At the LDA level, BaCu$_{2}$Te$_{2}$ (space group Pnma, #62) shows a theoretical band gap of 0.4 eV.

According to LDA, Cu-site Fe in CuNi$_{4}$Ti (space group F-43m, #216) (site fraction 1/4) has a mean density of states in a window of roughly ±0.4 eV centred on E$_{F}$ of 0.913 states/eV per atom, a near-E$_{F}$ spin polarization of -21.78 %, a total spin moment per cell of 3.551 μB and a largest single-site spin moment (m$_{max}$) of 2.674 μB.

At the r2SCAN level, C-site N (site 2 of 7) in C$_{7}$Hf$_{5}$NbTi (space group Cm, #8) (site fraction 1/21) shows a substitutional energy of -2.0 eV.

At the HSE06 level, SiGe (space group P4122) shows a theoretical lowest direct bandgap of 0.983 eV.

At the TPSS level, S-site Si in PtS (space group P4$_{2}$/mmc, #131) (site fraction 1/16) (remark: doubtful: the moment doesn't fit the electron count, so bands are partly filled on this k-mesh) shows a total spin moment per cell of 0.983 μB and a largest single-site spin moment (m$_{max}$) of 0.076 μB.

According to PBEsol, the (110) surface of MoPd$_{8}$ (space group I4/mmm, #139) (5.8 Å slab) has an E$_{vac}$ − E$_{F}$ of 5.0 eV.

At the PBEsol level, Mn-site Fe in MnMo$_{2}$Ti (space group F-43m, #216) (site fraction 1/8) shows a substitutional energy of 0.0 eV.

According to HSE12s, the (11-20) surface of AlAsSeZn (space group R3m, #160) (6.0 Å slab) has a theoretical lowest direct bandgap of 1.698 eV.

At the PBEsol+DMFT level, the (110) surface of MgTiIrAl (space group F-43m) (4.4 Å film) shows a highest long-lived on-site d-electron moment in the paramagnetic (PM) phase of 0.476 μB and a largest instantaneous d-shell magnetic moment of 1.671 μB.

According to r2SCAN, the (110) surface of AgLa$_{2}$Sc (space group P4mm, #99) (10.0 Å slab) has an average distance from each atom to its closest neighbor of 3.037 angstrom, a z$_{max}$ − z$_{min}$ of the slab's atomic positions of 7.876 angstrom and a min. internuclear distance of 2.766 angstrom.

According to PBEsol, Ni$_{2}$PtRh (space group P4mm, #99) has an average volume per atom of 12 Å³ per atom.

According to r2SCAN+D3(BJ)+SOC, Mo substituting for Sb in PtSbSe (space group P3m1) (1 in 9) (remark: doubtful: it includes the strain energy of another functional's geometry) has a substitutional energy of 1.5 eV.

According to HSE06, the (001) surface of La2PtPd2 (space group Immm) (8.0 Å film) has a mean density of states in a window of roughly ±0.2 eV centred on E$_{F}$ of 0.593 states/eV per atom.

According to B3PW91, ordered MgAl$_{1.5}$Ga$_{0.5}$Te$_{4}$ (space group C2, #5) has a theoretical band gap of 2.8 eV.

According to r2SCAN, zircon-type NdO$_{4}$V has a mean density of states in a window of roughly ±0.4 eV centred on E$_{F}$ of 0.474 states/eV per atom, a near-E$_{F}$ spin polarization of 100 % and a largest single-site spin moment (m$_{max}$) of 2.669 μB.

According to LDA, B$_{2}$Ga (space group P6/mmm, #191) has a theoretical band gap of 0.0 eV.

At the SOGGA level, the (101) surface of TiAu4 (space group I4/m) (13.5 Å film) shows a mean density of states in a window of roughly ±0.2 eV centred on E$_{F}$ of 0.536 states/eV per atom.

At the HSE03 level, the (110) surface of CuTa$_{2}$W (space group P4/mmm, #123) (4.6 Å slab) (remark: doubtful: it includes the strain energy of another functional's geometry) shows a specific surface energy of 2.5 J/m2.

According to r2SCAN, a neutral vacant Te site (site 5 of 7) in HgTe$_{7}$Zn$_{6}$ (space group P1, #1) (28 atoms/cell) has a theoretical largest spacing between adjacent energy levels near the Fermi level of 1.479 eV and a theoretical occupied-unoccupied gap of 1.479 eV.

According to HSE12, the (11-20) surface of Zr3NbC2N2 (space group R-3m) (8.1 Å film) has a mean density of states in a window of roughly ±0.2 eV centred on E$_{F}$ of 0.233 states/eV per atom.

At the PBEsol level, a neutral Cs vacancy in CsAuZnSe2 (space group C2/m) (30-atom cell) (remark: doubtful) shows a total spin moment per cell of 0.183 μB and a largest single-site spin moment (m$_{max}$) of 0.019 μB.

According to HSE06, the (110) surface of CoAg3Zn4 (space group P4/mmm) (8.0 Å film) has an E$_{vac}$ − E$_{F}$ of 4.3 eV.

At the optPBE-vdW level, the (100) surface of Pb$_{3}$S$_{2}$Se (space group Immm, #71) (6.3 Å slab) (remark: doubtful: it includes the strain energy of another functional's geometry) shows a specific surface energy of 0.7 J/m2.

At the PBEsol level, Zn-site Au in Ag$_{2}$SnZn$_{2}$ (space group P4/mbm, #127) (site fraction 1/12) shows a mean density of states in a window of roughly ±0.4 eV centred on E$_{F}$ of 0.286 states/eV per atom.